DFT results

zinc-blende GeSi in F-43m, Cr on Ge's site, ordered model, charge -1, 3 unpaired electrons / DFT (r2SCAN) (remark: rough, as its electronic state depends on the k-points) / d(Cr–Si) for the 3 closest Si atoms 2.40 Å / spring constant along the Cr–Si axis for each of the 3 nearest Si atoms 7.4 eV/Å² / 4th shortest Cr–Si interatomic distance 2.41 Å / spring constant along the line from chromium to the 4th closest silicon atom 8.0 eV/Å²